Calculated properties

| compound | symmetry | system | method | remark | result |
|---|---|---|---|---|---|
| trigonal Ca2Au6Sb | P-3m1, No. 164 | - | HSE06 hybrid DFT | doubtful: it includes the strain energy of another functional's geometry | enthalpy of formation -0.50 eV atom⁻¹ |
| 1T-titanium diselenide | - | - | HSE06 hybrid DFT | - | average DOS within approximately ±0.4 eV of the Fermi level 0.150 states/eV per atom |
| orthorhombic Sc3BiTe2 | Immm, No. 71 | (001)-oriented surface, 12.4 Å film | HSE06 hybrid DFT | - | calculated band gap 0.00 eV |
| trigonal BaBi2O6 | P-31m, No. 162 | (10-11)-oriented surface, 3.7 Å film | r2SCAN meta-GGA | - | CBM depth below vacuum 5.08 eV |
| hexagonal InGaAlN3 | P63mc, No. 186 | substitutional Ti on the In site, 1 in 8 | HSE06 hybrid DFT | - | calculated largest energy gap near the Fermi level 1.896 eV; calculated ε(lowest unoccupied) − ε(highest occupied) 0.000 eV |
| tetragonal Ti8Ni2CuAg | I4/mmm, No. 139 | - | WC | - | average DOS within approximately ±0.4 eV of the Fermi level 0.783 states/eV per atom |
| Ti4MoIr3 | I4/mmm | - | GGA-PBEsol | - | frequency of the lowest Γ-point optical mode (negative values denote imaginary frequencies) 100.8 1/cm |
| trigonal ZrPt2S2Te4 | P3m1, No. 156 | neutral Zr-on-Pt antisite defect (next to 6 Te), 36-atom cell | vdW-DF2 | - | average DOS within approximately ±0.4 eV of the Fermi level 0.344 states/eV per atom |
| monoclinic ordered Sr2Zn0.5Cd0.5O3 | C2/m, No. 12 | - | GGA-PBEsol | - | ρ 5.625 g/cm3; ⟨d_NN⟩ 2.188 angstrom; a 5.318 angstrom; unit-cell parameter b 13.22 angstrom; lattice constant c 5.314 angstrom; conventional unit cell angle β 99.29 deg |
| tetragonal Ca2Pd3GaGe4 | P-4m2, No. 115 | substitutional Li on the Ga site, 1 in 4 | r2SCAN meta-GGA | - | a 4.214 angstrom; lattice constant c 10.64 angstrom; mean distance between the dopant and its 4 nearest neighbours 2.567 angstrom; relative change in volume per atom 0.174 % |
| tetragonal silver orthosilicate (Ag4SiO4) | P42/n, No. 86 | (001)-oriented surface, 9.3 Å film | SevenNet-l3i5 (machine-learned potential) | - | γ_surf 0.56 J m-2 |
| Zn3S2Te | P63mc | (10-10) surface, 6.8 Å film | HSE06 hybrid DFT | - | E_vac − E_VBM 5.21 eV |